Formula & Symmetry & System & Method & Result \\
\hline
elemental silicon & No. 227 & under a constant hydrostatic pressure of 8 GPa, in tension along [100], other stresses relaxed, stress and strain counted from the hydrostatic state & GGA-PBEsol & true stress in tension at 1% strain 1.27 GPa; true stress in tension at 2.5% strain 3.24 GPa; true stress in tension at 5% strain 6.74 GPa; true stress in tension at 7.5% strain 10.4 GPa; true stress in tension at 10% strain 14.1 GPa; true stress in tension at 12.5% strain 17.8 GPa \\
GaN & P63mc & ordered alloy with Sc on 1 of 4 Ga sites, wurtzite structure, neutral Ga3ScN4 cell of symmetry P3m1, Sc fills whole (0001) planes, in tension along [0001], other stresses relaxed & GGA-PBEsol & true stress in tension at 1% strain 2.55 GPa; true stress in tension at 2.5% strain 6.51 GPa; true stress in tension at 5% strain 13.1 GPa; true stress in tension at 7.5% strain 19.3 GPa; true stress in tension at 10% strain 24.5 GPa; true stress in tension at 12.5% strain 28.2 GPa \\
C & P63/mmc & graphitic structure, in tension along [2-1-10], other stresses relaxed & r2SCAN+rVV10 & true stress in tension at 15% strain 104.0 GPa; true stress in tension at 17.5% strain 111.0 GPa; true stress in tension at 18.8% strain 113.9 GPa; true stress in tension at 19.4% strain 115.3 GPa; true stress in tension at 20% strain 115.8 GPa; true stress in tension at 22.5% strain 118.8 GPa \\